Simulation summary

Calculations on an O atom (neighbours Zn at 1.91 Å (which has 4 O), Zn at 2.01 Å (5 O), In at 2.18 Å (5 O), In at 2.32 Å (6 O); 1.87 Å from the defect) at an O vacancy holding one H (charge +1; as H on metal; the missing O was bonded to 1 In, 1 Ga and 1 Zn; nearest metals In at 1.9 Å, Ga at 2.3 Å, Zn at 2.4 Å, In at 2.8 Å and In at 3.4 Å) in amorphous InGaZnO4 with r²SCAN ΔSCF (remark: not checked against measurements; a learned potential made the glass; without the cell's charged background, about 0.2 eV higher per unit of positive charge) yield an O 1s BE shift vs. mean O BE of the defect-free film of 0.21 eV.
With HSE06 ΔSCF on r²SCAN geometries, we obtain for an O atom (of a hydroxyl; neighbours Ga at 1.87 Å (which has 5 O), In at 2.18 Å (6 O); H at 0.984 Å; 0.98 Å from the defect) at interstitial H (charge +1; as a hydroxyl; nearest metals Ga at 2.5 Å, Ga at 2.6 Å, In at 2.7 Å, Ga at 2.7 Å and In at 2.9 Å) in non-crystalline In-Ga oxide of metal composition In:Ga = 1:2 (remark: a learned potential made the glass; includes a lasting rearrangement of the glass; without the cell's charged background, about 0.2 eV higher per unit of positive charge) an O 1s BE shift vs. mean O BE of the defect-free film of 1.12 eV.